When TiIn [P4/mmm] (-0.75% uniaxial strain along [100]) is calculated with DFT (PBEsol), the c lattice constant is 4.203 Å, the mass density is 7.401 g/cm3, the average nearest-neighbour interatomic distance is 2.935 Å, the shortest In–neighbor distance in the first coordination shell is 2.935 Å, the longest In bond length in the first coordination shell is 2.959 Å and the mean lateral strain ε_lat is 0.206 %.
We ran SevenNet-0 (machine-learned potential) on Zr3Au4 [R-3] (remark: without LO-TO splitting) and found that its maximum zone-center phonon frequency (no LO-TO splitting) is 156 cm^-1.